Calculations on W migration by the interstitial mechanism in HfB2 (P6/mmm) with HSE06 on r2SCAN geometries (remark: not checked against measurements; a lower path may be missing; a hybrid on so coarse a k-mesh is unreliable in a metal) yield an in-plane migration barrier, (001) plane of 2.56 eV.
Calculations on a bilayer of PtSSe (S-Pt-Se from the bottom) on PtSSe (Se-Pt-S from the bottom) in AcB AcB stacking (sites lettered from the bottom, anions in capitals) with rev-vdW-DF2 with spin-orbit coupling (remark: not checked against measurements) yield a VB maximum position w.r.t. the vacuum above the slab (at 0.21 of the Γ→K segment) of -4.957 eV, a share of the VBM partial charge density in layer 1 from the bottom of 50 %, a share of the VBM partial charge density in layer 2 from the bottom of 50 %, a vacuum-aligned CBM at fractional position 0.86 along Γ→K (top-side vacuum reference) of -4.550 eV, a CBM weight on layer 1 from the bottom of 50 % and a CBM weight on layer 2 from the bottom of 50 %.